First-principles data

Pd on W's site in amorphous WN, mean over sites by PBEsol on r²SCAN geometries (remark: not checked against measurements; a learned potential made the glass; some hops differ from the host atom's; only 2 sites gave a value; sites were chosen for an easy hop of the host's atom) => activation energy of the vacancy hop relative to W's own (barrier difference less binding) -1.06 eV